{"formula": "Ca6Sn2O", "sg": "P-3m1", "xc": "MACE-MPA-0 (machine-learned potential)", "formation enthalpy [eV/atom]": -1.10}